Calculated properties

Formula & Space group & System & Theory & Remark & Formation energy E_f [eV] \\
\hline
Au14MnGe & Amm2, #38 & neutral V_Au (site 7 of 7), 32-atom host supercell, chemical potentials taken from the elemental phases & DFT-PBEsol & - & 0.59 \\
Ag7Pt5 & Pm, #6 & neutral V_Pt (site 1 of 5), supercell size: 36 atoms, chemical potential limit: Ag-rich & SOGGA11 & doubtful: it includes the strain energy of another functional's geometry & 1.42 \\